crystal	space group	expt.	theory	result
Ca2AsI	R-3m	-	r2SCAN meta-GGA	ρ 3.77 g/cm³; E_compound − E_competing phases -45 meV/atom; cohesive energy Ec 3.72 eV atom⁻¹
KCuZrTeSe2	P2_1/m	-	r2SCAN meta-GGA	ρ 4.96 g/cm³; E_compound − E_competing phases -16 meV/atom; cohesive energy Ec 4.18 eV atom⁻¹
Li3Mg2NbO6	Fddd	-	r2SCAN meta-GGA	ρ 3.88 g/cm³; E_compound − E_competing phases -2 meV/atom; cohesive energy Ec 5.38 eV atom⁻¹
CoGaAl2 intermetallic	P4_2/mnm	-	r²SCAN+rVV10	ρ 5.07 g/cm³; E_compound − E_competing phases 26 meV/atom; cohesive energy Ec 4.17 eV atom⁻¹; density of states at the Fermi level 0.21 per eV per atom
Ge2MoO6	C2/c	-	r²SCAN+U	ρ 4.70 g/cm³; E_compound − E_competing phases 109 meV/atom
ordered Al2Ge4.5Si0.5O13	P1	-	r²SCAN+rVV10	ρ 5.62 g/cm³; E_compound − E_competing phases 40 meV/atom; cohesive energy Ec 5.58 eV atom⁻¹
Mn3Pd intermetallic	Pm-3n	-	r2SCAN meta-GGA	ρ 7.64 g/cm³; E_compound − E_competing phases 25 meV/atom; cohesive energy Ec 3.69 eV atom⁻¹; density of states at the Fermi level 0.44 per eV per atom
PbZnTeO6	P321	-	r2SCAN meta-GGA	ρ 7.62 g/cm³; E_compound − E_competing phases -14 meV/atom; cohesive energy Ec 3.83 eV atom⁻¹
Ga3AsSe3	Pc	-	r²SCAN+rVV10	ρ 5.13 g/cm³; E_compound − E_competing phases 0 meV/atom; cohesive energy Ec 3.52 eV atom⁻¹
Na2DyReO6	P21/c	-	PBE0	ρ 6.47 g/cm³; E_compound − E_competing phases 62 meV/atom
molybdenum antimonide (MoSb3)	Cmce	-	r²SCAN+D4	ρ 8.35 g/cm³; E_compound − E_competing phases 41 meV/atom; density of states at the Fermi level 0.36 per eV per atom
barium zirconium nitride (Ba2Zr6N9)	P-1	-	r2SCAN meta-GGA	ρ 6.11 g/cm³; E_compound − E_competing phases -13 meV/atom; cohesive energy Ec 6.49 eV atom⁻¹; density of states at the Fermi level 0.17 per eV per atom
lanthanum palladium antimonide (La3Pd4Sb4)	Immm	-	r2SCAN meta-GGA	ρ 8.14 g/cm³; E_compound − E_competing phases 39 meV/atom; cohesive energy Ec 4.58 eV atom⁻¹; density of states at the Fermi level 0.37 per eV per atom
Sc3O4F	C2/m	-	r2SCAN meta-GGA	ρ 3.37 g/cm³; E_compound − E_competing phases 44 meV/atom; cohesive energy Ec 6.94 eV atom⁻¹
ordered Hf1.5Zr0.5Si	Fmm2	-	r2SCAN meta-GGA	ρ 10.08 g/cm³; E_compound − E_competing phases 3 meV/atom; cohesive energy Ec 6.48 eV atom⁻¹; density of states at the Fermi level 0.40 per eV per atom
rhodium platinum germanide (RhPt6Ge)	I-42m	-	r2SCAN meta-GGA	ρ 18.56 g/cm³; cohesive energy Ec 5.55 eV atom⁻¹; density of states at the Fermi level 1.069 per eV per atom
sodium gallium antimonide (NaGaSb2)	P2_1/c	-	r²SCAN+rVV10	ρ 4.61 g/cm³; cohesive energy Ec 2.72 eV atom⁻¹
Cu4Si5O12	P-42_1c	-	r2SCAN meta-GGA	ρ 2.93 g/cm³; E_compound − E_competing phases 103 meV/atom; cohesive energy Ec 5.68 eV atom⁻¹
nickel rhenium telluride (Ni2ReTe6)	P-31m	-	DFT-LDA	ρ 8.77 g/cm³; E_compound − E_competing phases 163 meV/atom; density of states at the Fermi level 0.54 per eV per atom
SrCa3CdO5	Cm	-	r2SCAN meta-GGA	ρ 4.66 g/cm³; E_compound − E_competing phases 20 meV/atom; cohesive energy Ec 5.10 eV atom⁻¹
LiCuVO4	Imma	-	r²SCAN+U	ρ 4.34 g/cm³; E_compound − E_competing phases 5 meV/atom
lanthanum fluoride (LaF3)	Pnma	LaF3 (P-3c1): density = 5.936 g/cm³, cohesive energy = 6.13 eV per atom (heats of formation)	r2SCAN meta-GGA	ρ 5.70 g/cm³; E_compound − E_competing phases 12 meV/atom; cohesive energy Ec 6.12 eV atom⁻¹
lanthanum gadolinium tungsten oxide (La3GdW6O24)	P1	-	r2SCAN meta-GGA	ρ 6.82 g/cm³; E_compound − E_competing phases 26 meV/atom; cohesive energy Ec 6.71 eV atom⁻¹
bismuth molybdenum oxide (Bi2MoO6)	C2	Bi2MoO6 (γ, koechlinite, Pca21): density = 8.26 g/cm³ (pycnometry)	r²SCAN+D4	ρ 7.57 g/cm³; E_compound − E_competing phases 52 meV/atom
MgSc8SiS10	C2/m	-	r2SCAN meta-GGA	ρ 3.07 g/cm³; cohesive energy Ec 5.38 eV atom⁻¹; density of states at the Fermi level 0.271 per eV per atom
GeMoO5	P4/n	-	r²SCAN+rVV10	ρ 4.90 g/cm³; E_compound − E_competing phases 65 meV/atom; cohesive energy Ec 5.42 eV atom⁻¹
Y5SiS4	I4/m	-	r2SCAN meta-GGA	ρ 4.53 g/cm³; E_compound − E_competing phases 0 meV/atom; cohesive energy Ec 5.76 eV atom⁻¹; density of states at the Fermi level 0.34 per eV per atom
Mg2Zn16P6Se9	C222	-	r²SCAN+rVV10	ρ 4.85 g/cm³; E_compound − E_competing phases 45 meV/atom; cohesive energy Ec 2.91 eV atom⁻¹
K2LiAgP2O7	C222_1	-	r2SCAN meta-GGA	ρ 3.45 g/cm³; E_compound − E_competing phases 34 meV/atom; cohesive energy Ec 4.71 eV atom⁻¹
Cu3Te	R-3m	-	r2SCAN meta-GGA	ρ 7.13 g/cm³; E_compound − E_competing phases 47 meV/atom; cohesive energy Ec 3.50 eV atom⁻¹; density of states at the Fermi level 0.51 per eV per atom
cesium yttrium cadmium sulfide (CsYCdS3)	Cmcm	-	r²SCAN+rVV10	ρ 4.23 g/cm³; E_compound − E_competing phases 15 meV/atom; cohesive energy Ec 4.31 eV atom⁻¹
Mg2CdSe3	P-3m1	-	r2SCAN meta-GGA	ρ 5.17 g/cm³; E_compound − E_competing phases 58 meV/atom; cohesive energy Ec 3.20 eV atom⁻¹